Computed values

Calculations on Pb2Sn2SSe2Te (Pmm2) with r2SCAN yield a density of 6.718 g/cc, an average nearest-neighbor distance ⟨dNN⟩ of 2.911 Å, a cell length a of 4.284 Å, a b of 6.177 Å, a cell parameter along the c axis of 9.054 Å and a Pb–neighbour distance averaged over the 6 closest atoms of 3.112 Å. Calculations on CsSeO4 (P-1) with HSE06 yield a B0 of 11 GPa. Calculations on ordered Hf0.25Ti0.75O2 (Pm) with r2SCAN yield a lowest q = 0 optical phonon frequency ν_opt (minus sign if imaginary) of 24.24 cm-1, a one-third of the trace of the high-frequency dielectric tensor of 3.671 and a long-wavelength refractive index n∞ averaged over polarisation directions of 1.916. Calculations on AlInLi2SeS3 (P1) ((001) biaxial strain, ε∥ = +1.6%, ε⊥ = 0) with r2SCAN yield a strain energy of 2.972 meV/atom and a ⟨σ∥⟩ (tension positive) of 1.297 GPa. With r2SCAN, we obtain for SrBe2PAs (I4mm) an electron effective mass of 0.57 m_0. Calculations on AlCu2Ni2 (I4/mmm) (-1% (001) biaxial strain) with PBEsol yield a density of states N(E) averaged over approximately EF ± 0.2 eV of 0.427 states/eV per atom, a strain energy of 0.634 meV/atom and a ⟨σ∥⟩ (tension positive) of -0.773 GPa. With r2SCAN+D3(BJ), we obtain for wurtzite ZnTe (+1.5% (10-10) biaxial strain) a strain energy of 3.831 meV/atom and a ⟨σ∥⟩ (tension positive) of 1.437 GPa. Calculations on Al4Ag (R-3m) with r2SCAN (remark: without LO-TO splitting) yield a highest-frequency Γ mode without LO–TO splitting of 342 cm-1. With r2SCAN+D3(BJ), we obtain for ordered Hf3Te0.5Se1.5 (Amm2) (+0.5% (001) biaxial strain) a longest Te–neighbour distance in the first coordination sphere of 3.109 Å and a perpendicular strain ε⊥ along the (001) normal of -0.453 %. Calculations on HfNb3S6 (R-3) with HSE06 yield a formation enthalpy of -1.29 eV/atom. Calculations on ScYSbAsO8 (I-4m2) with HSE06 yield a computed direct band gap of 4.749 eV. Calculations on ordered AgGa2.5Al0.5 (I4/mmm) with MACE-MPA-0 (machine-learned potential) yield a cell volume per atom of 18.2 Å^3/atom. With r2SCAN, we obtain for PtIr3 (Cmmm) an electrical resistivity at 300 K of 8.1 micro-ohm cm. Calculations on PdNi2AgIn2 (Cmmm) with MACE-MPA-0 (machine-learned potential) yield a lowest q = 0 optical phonon frequency ν_opt (minus sign if imaginary) of 17.65 cm-1. With LDA, we obtain for Zn4AuPt3 (P4/mmm) a cell volume per atom of 13.9 Å^3/atom. Calculations on ZnPt4Ca3 (I4/mmm) with optPBE-vdW yield a formation enthalpy of -0.78 eV/atom. Calculations on Ag2Mn (P4/nmm) (in the unit cell of TiAg2) with HSE06 (remark: doubtful) yield a lowest q = 0 optical phonon frequency ν_opt (minus sign if imaginary) of 54.79 cm-1. Calculations on RuNi2Co (I4/mmm) with PBEsol yield a formation enthalpy of 0.12 eV/atom. Calculations on PtSSe (P3m1) (at 2 GPa) with rVV10 yield a lowest q = 0 optical phonon frequency ν_opt (minus sign if imaginary) of 30.53 cm-1. Measurements on Mo3Si (Pm-3n) find a formation enthalpy of -116.3 kJ/mol (cubic, 298 K). With BEEF-vdW, we obtain for A15 Mo3Si a formation enthalpy of -0.32 eV/atom. Calculations on Na2CdCl2Br2 (I4/mmm) with r2SCAN yield an electron effective mass of 0.45 m_0. With PBEsol, we obtain for SnTiZn2O6 (R3) a lowest q = 0 optical phonon frequency ν_opt (minus sign if imaginary) of 93.21 cm-1. Calculations on Ba2AuSb (Fm-3m) (+1.5% biaxial strain in the (001) plane) with r2SCAN yield a strain energy of 3.458 meV/atom and a ⟨σ∥⟩ (tension positive) of 1.129 GPa. Calculations on LaFBr2 (P63/mmc) (+0.75% uniaxial strain along [11-20]) with HSE06+D3 yield a cell length a of 4.205 Å, an average nearest-neighbor distance ⟨dNN⟩ of 2.765 Å, a minimum first-shell distance around F of 2.422 Å and a longest F–neighbour distance in the first coordination sphere of 2.440 Å.